Simulation summary

hydroxylated α-cristobalite SiO2(101) (4.9 OH/nm², single silanols), etch step (*O)3SiF + HF(g) → (*O)2SiF2 + *OH (HF breaking the Si-O back bond; biaxially strained by -4%), 1.50 nm² surface cell by HSE06-D3(BJ)//r2SCAN+rVV10 with a ωB97M-V cluster correction (remark: r2SCAN+rVV10 missed its lab check on barriers) => activation barrier (from the adsorbed state) 1.73 eV, transition-state energy (relative to the separated reactants) 1.09 eV, reverse barrier 0.84 eV